Relaxed structures from a DFT study of In on Al's site at the As core of the 30° Shockley partial in AlAs (F-43m)

They can include metastable forms and reference structures, such as a clean host or a free molecule. Learned potentials proposed many of the starting structures, and made any amorphous part.

The defect in the dipole's cell (Al287As288In, charge -2), relaxed in r2SCAN:
576
Lattice="21.4726 -19.6914 0.9582 20.3661 19.6914 -0.876 0 0 16.0645" pbc="T T T"
As 12.513 9.408 -0.385
Al 14.849 10.221 -0.261
Al 28.777 10.243 -0.313
As 17.221 6.136 -0.216
As 24.193 6.133 -0.181
Al 19.543 6.948 -0.181
Al 26.505 6.95 -0.235
As 19.517 9.406 -0.191
As 26.473 9.403 -0.236
Al 21.838 10.222 -0.184
As 14.874 12.687 -0.233
Al 17.207 13.504 -0.156
Al 24.155 13.498 -0.174
As 21.837 12.679 -0.145
As 24.174 15.949 -0.093
As 17.264 15.963 -0.064
Al 19.595 16.8 -0.038
Al 13.02 -2.922 0.242
Al 26.907 -2.863 0.215
Al 10.762 -6.327 0.446
As 10.793 -3.927 0.438
As 31.692 -3.598 0.364
Al 31.672 -6.084 0.466
As 8.409 -7.011 0.598
Al 6.117 -2.912 0.708
Al 34.048 -2.821 0.823
As 6.14 -0.467 0.855
Al 3.922 0.426 0.971
As 41.227 -0.427 1.074
Al 38.946 0.411 1.133
As 34.211 -0.377 1.225
As 4.243 2.877 1.222
Al 6.613 3.673 1.296
As 6.657 6.145 1.375
Al 34.546 3.748 1.479
As 34.589 6.196 1.52
Al 9.009 6.926 1.543
As 32.237 3.021 1.633
Al 11.349 10.262 1.599
As 9.695 -0.688 1.677
As 11.445 2.801 1.657
As 13.712 6.132 1.698
Al 29.958 7.008 1.654
As 29.946 9.448 1.674
Al 13.764 3.665 1.768
Al 27.726 3.683 1.824
As 20.715 6.135 1.835
As 27.666 6.142 1.767
Al 16.04 6.948 1.779
Al 23.031 6.952 1.827
As 16.025 9.411 1.759
As 23.001 9.408 1.819
Al 18.353 10.226 1.815
Al 25.318 10.227 1.781
As 25.313 12.68 1.817
As 30.081 -0.43 1.913
As 18.469 2.862 1.877
As 25.423 2.859 1.888
Al 20.782 3.678 1.892
As 18.365 12.686 1.854
Al 20.689 13.507 1.873
Al 23.054 16.802 1.938
As 16.347 -0.421 2.043
As 23.261 -0.421 2.037
Al 11.846 0.37 1.978
Al 18.632 0.407 2.023
Al 25.564 0.403 2
As 20.732 15.967 1.96
As 18.748 -16.817 2.21
Al 21.065 -15.985 2.176
As 21.141 -13.524 2.247
Al 21.142 -6.149 2.245
As 21.086 -3.692 2.175
Al 16.451 -2.876 2.182
Al 23.4 -2.875 2.176
Al 16.53 -12.69 2.308
Al 23.467 -12.704 2.259
As 16.535 -10.236 2.332
As 23.492 -10.243 2.28
Al 18.848 -9.421 2.283
Al 25.822 -9.431 2.327
As 18.828 -6.964 2.264
As 25.814 -6.969 2.291
Al 14.196 -6.173 2.325
As 14.164 -3.72 2.261
As 28.099 -3.689 2.264
Al 30.422 -2.832 2.3
Al 32.213 0.669 2.299
Al 11.912 -9.479 2.449
Al 28.142 -6.149 2.36
Al 9.612 -3.049 2.388
As 30.499 -10.28 2.459
As 11.911 -7.05 2.461
As 32.841 -6.947 2.506
Al 7.258 -6.177 2.623
Al 35.185 -6.161 2.723
As 7.267 -3.728 2.691
As 35.238 -3.7 2.813
Al 37.592 -2.889 2.913
As 2.788 -0.423 2.966
In 7.591 0.338 2.966
Al 0.516 0.419 3.026
As 37.807 -0.435 3.126
Al 35.51 0.369 3.221
As 7.848 2.942 3.319
As 35.662 2.85 3.446
Al 33.434 7.01 3.547
Al 10.231 3.614 3.617
As 10.201 6.1 3.58
As 12.522 9.428 3.632
Al 31.146 3.829 3.673
As 31.106 6.262 3.662
Al 12.525 6.952 3.683
Al 28.785 10.253 3.696
As 14.964 2.859 3.814
As 28.891 2.862 3.821
As 17.222 6.137 3.802
As 24.196 6.136 3.834
Al 19.544 6.949 3.837
Al 26.506 6.962 3.779
As 19.521 9.408 3.825
As 26.477 9.416 3.779
Al 14.856 10.237 3.757
Al 21.842 10.226 3.832
As 14.874 12.703 3.786
Al 24.163 13.505 3.84
As 21.95 2.858 3.912
Al 17.282 3.678 3.867
Al 24.257 3.679 3.888
As 21.845 12.682 3.869
Al 17.209 13.512 3.866
As 24.194 15.958 3.916
As 26.695 -0.421 4.039
Al 15.156 0.403 4.022
Al 22.085 0.402 4.029
Al 28.997 0.384 3.958
As 17.262 15.972 3.963
Al 19.596 16.805 3.986
As 12.88 -0.435 4.074
As 19.784 -0.416 4.051
As 22.215 -16.81 4.174
Al 17.597 -15.996 4.234
Al 24.554 -15.983 4.188
As 17.604 -3.69 4.205
As 24.58 -3.696 4.206
Al 19.909 -2.872 4.17
Al 26.901 -2.868 4.24
As 17.671 -13.532 4.3
As 24.628 -13.52 4.266
Al 19.986 -12.707 4.264
Al 26.97 -12.72 4.338
As 20.006 -10.246 4.287
As 27 -10.248 4.346
Al 15.374 -9.418 4.349
Al 22.326 -9.428 4.286
As 15.351 -6.966 4.338
As 22.312 -6.968 4.261
Al 24.635 -6.153 4.285
Al 17.659 -6.146 4.271
Al 12.982 -2.892 4.25
Al 29.336 -9.43 4.445
As 29.347 -6.95 4.391
As 10.717 -3.773 4.437
As 31.706 -3.591 4.376
As 13.067 -10.238 4.456
Al 10.736 -6.206 4.456
Al 31.677 -6.082 4.481
As 8.414 -6.995 4.605
Al 6.142 -2.894 4.755
Al 34.083 -2.854 4.827
Al 32.28 0.668 4.888
As 6.159 -0.454 5.013
Al 3.932 0.43 4.984
As 41.214 -0.422 5.114
Al 38.919 0.408 5.174
As 4.251 2.883 5.225
As 34.413 -0.447 5.262
Al 6.626 3.67 5.328
As 6.663 6.144 5.399
Al 34.568 3.754 5.476
As 34.598 6.2 5.528
Al 9.013 6.929 5.56
Al 11.35 10.265 5.618
As 11.441 2.814 5.684
As 32.28 2.999 5.652
As 13.712 6.136 5.716
Al 29.955 7.031 5.686
As 29.941 9.473 5.698
As 9.449 -0.548 5.768
Al 13.754 3.667 5.793
Al 27.718 3.693 5.812
As 27.665 6.154 5.781
Al 16.04 6.95 5.797
Al 23.031 6.951 5.843
As 16.028 9.413 5.774
As 23.002 9.408 5.836
Al 18.357 10.227 5.831
Al 25.318 10.229 5.798
As 25.312 12.681 5.833
As 18.463 2.862 5.897
As 25.417 2.862 5.9
Al 20.778 3.675 5.911
As 20.714 6.134 5.852
As 18.374 12.687 5.868
Al 20.699 13.511 5.888
As 30.276 -0.364 5.957
Al 11.634 0.359 6.046
Al 18.598 0.406 6.04
Al 25.533 0.405 6.025
As 20.752 15.97 5.973
Al 23.077 16.809 5.952
As 16.295 -0.412 6.068
As 23.239 -0.424 6.053
As 18.742 -16.819 6.227
Al 21.064 -15.989 6.192
As 21.081 -3.693 6.19
Al 16.421 -2.867 6.2
Al 23.394 -2.877 6.193
As 21.143 -13.526 6.264
Al 16.537 -12.685 6.321
Al 23.469 -12.705 6.276
As 16.538 -10.232 6.346
As 23.497 -10.242 6.296
Al 18.85 -9.419 6.299
Al 25.826 -9.426 6.341
As 18.827 -6.964 6.278
As 25.824 -6.961 6.306
Al 14.176 -6.143 6.345
Al 21.141 -6.149 6.261
As 14.123 -3.69 6.282
As 28.126 -3.669 6.277
Al 30.453 -2.795 6.313
Al 28.155 -6.135 6.375
Al 9.546 -2.859 6.43
As 30.5 -10.278 6.476
Al 11.892 -9.414 6.468
As 11.87 -6.964 6.483
As 32.839 -6.945 6.524
Al 7.259 -6.188 6.637
As 7.273 -3.755 6.712
Al 35.182 -6.16 6.751
As 35.227 -3.698 6.855
Al 37.579 -2.881 6.939
Al 7.547 0.37 6.926
As 2.83 -0.417 6.999
Al 0.55 0.418 7.049
As 37.759 -0.422 7.178
Al 35.462 0.432 7.303
As 7.809 2.825 7.334
As 35.663 2.89 7.471
Al 33.431 7.005 7.55
Al 10.183 3.589 7.623
As 10.183 6.081 7.6
As 12.517 9.417 7.649
Al 31.122 3.764 7.662
As 31.115 6.213 7.664
Al 12.512 6.936 7.702
Al 28.783 10.269 7.719
As 14.953 2.858 7.835
As 28.856 2.886 7.825
As 17.219 6.136 7.82
Al 26.507 6.962 7.798
As 19.522 9.411 7.842
As 26.479 9.418 7.797
Al 14.853 10.227 7.773
Al 21.844 10.232 7.849
As 14.879 12.691 7.801
Al 29.029 0.436 7.907
As 21.953 2.859 7.93
Al 17.274 3.675 7.887
Al 24.261 3.681 7.906
As 24.195 6.138 7.852
Al 19.542 6.95 7.854
As 21.854 12.691 7.887
Al 17.213 13.507 7.878
Al 24.175 13.519 7.858
As 24.218 15.977 7.939
As 26.73 -0.412 8.023
Al 22.076 0.402 8.046
As 17.274 15.966 7.97
Al 19.608 16.801 7.997
As 12.787 -0.419 8.119
As 19.776 -0.418 8.056
Al 15.088 0.402 8.056
As 22.223 -16.81 8.187
Al 24.563 -15.989 8.197
As 17.595 -3.692 8.211
As 24.588 -3.692 8.217
Al 19.901 -2.873 8.182
Al 26.91 -2.862 8.247
Al 17.607 -15.989 8.254
As 17.675 -13.526 8.315
As 24.632 -13.524 8.282
Al 19.99 -12.706 8.28
As 20.01 -10.245 8.301
Al 22.33 -9.427 8.301
As 15.345 -6.966 8.342
As 22.317 -6.967 8.274
Al 24.639 -6.151 8.299
Al 17.654 -6.147 8.281
Al 12.939 -2.868 8.286
Al 26.97 -12.711 8.351
As 13.059 -10.236 8.45
As 26.998 -10.242 8.361
Al 15.37 -9.419 8.359
As 29.345 -6.951 8.409
As 31.693 -3.599 8.397
Al 29.335 -9.43 8.461
Al 10.699 -6.111 8.495
Al 31.673 -6.084 8.5
As 10.639 -3.653 8.497
As 8.407 -6.981 8.632
Al 6.178 -2.884 8.756
Al 34.047 -2.822 8.856
As 6.35 -0.426 8.924
Al 4.057 0.415 8.991
As 41.242 -0.427 9.121
Al 38.957 0.411 9.173
As 4.254 2.877 9.242
As 34.206 -0.378 9.257
Al 6.614 3.678 9.319
As 6.661 6.148 9.405
Al 34.546 3.748 9.505
As 34.59 6.195 9.537
Al 9.008 6.929 9.577
Al 11.349 10.262 9.635
As 11.407 2.793 9.695
As 32.237 3.021 9.662
As 13.701 6.12 9.735
Al 29.96 7.017 9.684
As 29.945 9.459 9.703
Al 13.732 3.647 9.81
As 27.669 6.147 9.797
Al 16.031 6.942 9.814
As 16.024 9.407 9.792
Al 18.352 10.226 9.848
Al 25.318 10.233 9.815
As 30.08 -0.431 9.944
As 18.462 2.86 9.911
As 25.425 2.86 9.918
Al 20.776 3.676 9.925
Al 27.727 3.687 9.854
As 20.713 6.134 9.868
Al 23.03 6.953 9.859
As 23.002 9.41 9.853
As 18.372 12.688 9.886
As 25.315 12.686 9.855
Al 20.698 13.512 9.904
Al 18.6 0.403 10.044
Al 25.565 0.404 10.026
As 20.753 15.972 9.992
Al 23.081 16.812 9.969
As 16.303 -0.419 10.062
As 23.263 -0.422 10.056
As 18.755 -16.817 10.242
Al 21.074 -15.988 10.208
As 21.085 -3.693 10.197
Al 16.419 -2.873 10.209
Al 23.399 -2.876 10.204
Al 11.594 0.348 10.15
As 21.145 -13.527 10.28
Al 16.531 -12.69 10.334
Al 23.471 -12.708 10.291
As 23.495 -10.246 10.313
Al 18.85 -9.422 10.31
As 18.829 -6.966 10.286
As 25.815 -6.969 10.324
Al 21.143 -6.15 10.272
As 14.122 -3.701 10.285
As 28.1 -3.69 10.296
Al 30.422 -2.832 10.332
Al 32.209 0.67 10.33
As 16.537 -10.236 10.353
Al 25.823 -9.431 10.359
Al 14.178 -6.151 10.353
Al 28.143 -6.149 10.393
As 30.499 -10.278 10.494
Al 11.893 -9.421 10.464
As 11.871 -6.972 10.469
As 32.842 -6.948 10.54
Al 9.565 -2.851 10.614
Al 7.26 -6.176 10.663
As 7.276 -3.736 10.743
Al 35.185 -6.162 10.756
As 35.239 -3.7 10.846
Al 37.593 -2.89 10.943
As 2.869 -0.414 10.987
Al 7.494 0.4 10.971
Al 0.571 0.414 11.053
As 37.801 -0.435 11.154
As 9.653 -0.531 11.258
Al 35.506 0.37 11.25
As 7.773 2.854 11.338
As 35.663 2.852 11.474
Al 10.157 3.573 11.633
As 10.176 6.07 11.617
Al 33.434 7.004 11.558
Al 31.145 3.828 11.703
As 31.106 6.26 11.689
Al 12.504 6.927 11.718
As 12.514 9.41 11.666
Al 28.785 10.243 11.731
As 14.957 2.843 11.848
As 17.217 6.132 11.835
Al 26.506 6.96 11.81
As 26.476 9.412 11.811
Al 14.848 10.227 11.789
As 14.871 12.695 11.818
As 21.952 2.857 11.941
As 28.89 2.861 11.85
Al 17.273 3.673 11.901
Al 24.258 3.678 11.918
As 24.196 6.135 11.865
Al 19.54 6.948 11.869
As 19.519 9.407 11.857
Al 21.841 10.228 11.864
As 21.848 12.686 11.903
Al 17.206 13.508 11.895
Al 24.168 13.513 11.876
Al 22.092 0.401 12.048
Al 28.994 0.383 11.988
As 17.261 15.969 11.992
As 24.205 15.971 11.961
Al 19.596 16.804 12.011
As 12.906 -0.448 12.147
As 19.796 -0.419 12.054
As 26.693 -0.421 12.068
Al 15.176 0.388 12.086
As 22.225 -16.813 12.206
Al 24.564 -15.994 12.216
As 17.607 -3.697 12.214
As 24.579 -3.696 12.235
Al 19.91 -2.874 12.191
Al 17.599 -15.997 12.263
As 17.671 -13.532 12.328
As 24.632 -13.528 12.298
Al 19.987 -12.708 12.294
As 20.006 -10.246 12.316
Al 22.326 -9.429 12.316
As 15.355 -6.975 12.347
As 22.311 -6.969 12.29
Al 17.661 -6.151 12.291
Al 24.634 -6.154 12.316
Al 12.983 -2.897 12.316
Al 26.9 -2.869 12.27
Al 26.971 -12.718 12.366
As 13.068 -10.246 12.445
As 26.999 -10.247 12.378
Al 15.376 -9.425 12.369
As 29.347 -6.95 12.425
As 31.705 -3.591 12.408
Al 29.335 -9.43 12.479
Al 10.738 -6.219 12.528
Al 31.676 -6.082 12.514
As 8.415 -7.008 12.644
As 10.717 -3.792 12.553
Al 6.157 -2.882 12.774
Al 34.082 -2.854 12.858
As 6.276 -0.418 12.941
Al 32.275 0.669 12.918
Al 4.002 0.416 13.032
As 41.217 -0.422 13.119
Al 38.92 0.41 13.193
As 34.408 -0.445 13.292
As 4.243 2.877 13.269
Al 6.603 3.675 13.341
As 6.656 6.145 13.429
Al 34.567 3.753 13.502
As 34.596 6.199 13.548
Al 9.005 6.924 13.592
Al 11.347 10.26 13.649
As 11.392 2.758 13.704
As 32.278 2.999 13.682
As 13.694 6.102 13.748
Al 29.953 7.016 13.718
As 29.943 9.454 13.729
Al 13.729 3.625 13.82
Al 27.717 3.687 13.844
As 27.662 6.145 13.811
Al 16.025 6.933 13.828
As 16.019 9.399 13.806
Al 25.313 10.217 13.83
As 18.474 2.861 13.924
As 25.416 2.859 13.931
Al 20.785 3.677 13.94
As 20.715 6.134 13.882
Al 23.031 6.948 13.874
As 22.997 9.403 13.868
Al 18.348 10.218 13.862
As 18.365 12.679 13.899
As 25.302 12.667 13.87
Al 20.69 13.505 13.918
As 30.273 -0.364 13.988
As 20.736 15.965 14.003
Al 23.057 16.805 13.984
As 16.389 -0.43 14.076
As 23.239 -0.425 14.08
Al 11.621 0.311 14.116
Al 18.661 0.407 14.06
Al 25.532 0.402 14.055
Al 21.067 -15.989 14.222
As 21.082 -3.694 14.215
Al 16.458 -2.885 14.225
Al 23.395 -2.878 14.222
As 18.744 -16.818 14.258
As 21.141 -13.526 14.295
Al 16.535 -12.688 14.349
Al 23.469 -12.707 14.306
As 23.495 -10.243 14.328
Al 18.849 -9.421 14.327
As 18.826 -6.965 14.304
As 25.822 -6.961 14.339
Al 21.14 -6.15 14.289
As 14.172 -3.733 14.3
As 28.123 -3.668 14.309
Al 30.451 -2.795 14.345
As 16.537 -10.235 14.371
Al 25.824 -9.426 14.373
Al 14.203 -6.182 14.37
Al 28.152 -6.134 14.407
As 30.498 -10.283 14.51
Al 11.913 -9.491 14.48
As 11.92 -7.066 14.482
As 32.838 -6.949 14.556
Al 9.57 -3.05 14.612
Al 7.251 -6.218 14.669
As 7.246 -3.783 14.749
Al 35.18 -6.162 14.781
As 35.225 -3.699 14.885
Al 37.577 -2.881 14.967
As 2.801 -0.42 14.999
Al 7.357 0.393 15.01
Al 0.529 0.42 15.057
As 9.556 -0.646 15.199
As 37.757 -0.421 15.199
Al 35.46 0.435 15.331
As 7.78 2.828 15.359
As 35.659 2.895 15.503
As 10.176 6.063 15.631
Al 33.437 6.981 15.584
Al 10.175 3.567 15.653
Al 31.121 3.757 15.696
As 31.115 6.205 15.698
Al 12.506 6.926 15.73
Al 29.026 0.433 15.941
As 14.971 2.849 15.857
As 28.854 2.882 15.858
Al 17.285 3.677 15.911
Al 24.263 3.678 15.938
As 21.956 2.857 15.961
As 12.991 -0.465 16.067
As 19.8 -0.419 16.096
As 26.725 -0.413 16.058
Al 15.235 0.398 16.056
Al 22.093 0.401 16.082
As 22.216 -16.81 16.222
Al 24.556 -15.988 16.239
As 17.616 -3.699 16.246
Al 19.917 -2.875 16.216
Al 17.604 -15.987 16.285
As 17.67 -13.524 16.348
As 24.627 -13.523 16.315
Al 19.987 -12.704 16.311
As 20.006 -10.242 16.334
Al 22.326 -9.425 16.332
As 22.312 -6.965 16.306
Al 17.665 -6.154 16.316
Al 24.636 -6.15 16.332
As 24.584 -3.691 16.25
Al 26.965 -12.713 16.383
As 26.996 -10.244 16.394
Al 15.376 -9.435 16.393
As 15.361 -6.983 16.378
As 29.343 -6.951 16.441
As 13.071 -10.269 16.484
Al 29.333 -9.43 16.493
